Calculated properties

MgAg3 (Pmmn, no. 59) | GGA-PBEsol (remark: doubtful) | optical constant n at 589 nm 0.564
MgCd3 (Pmmn, no. 59), keeping the MgAg3 lattice | GGA-PBEsol (remark: doubtful) | optical constant n at 589 nm 3.599
Cd2Sn2STe3 (P4mm, no. 99) | v2-sregTM (remark: doubtful) | optical constant n at 589 nm 4.181 | 589 nm extinction coefficient 2.497
NiPt3Si8 (Pm-3m, no. 221), +2.4% equibiaxial strain in (110) | SCAN+rVV10 (remark: doubtful) | optical constant n at 589 nm 3.506 | 589 nm extinction coefficient 1.858
La2Pt4InPb3 (P-4m2, no. 115) | r²SCAN | optical constant n at 589 nm 2.031 | optical constant n at 193 nm 1.538 | 193 nm extinction coefficient 2.138
HfTa4W5 (P4/mmm, no. 123) | GGA-PBEsol (remark: doubtful: two programs disagree under PBEsol) | optical constant n at 589 nm 2.737 | 589 nm extinction coefficient 2.953 | 193 nm extinction coefficient 3.378
Ti2Fe2In (P4/mbm, no. 127) | r²SCAN (remark: doubtful) | optical constant n at 589 nm 3.256 | optical constant n at 193 nm 1.320 | 193 nm extinction coefficient 2.329
W5Mo7 (P2/m, no. 10) | GGA-PBEsol (remark: doubtful: two programs disagree under PBEsol) | optical constant n at 589 nm 4.049 | 589 nm extinction coefficient 3.782 | 193 nm extinction coefficient 3.390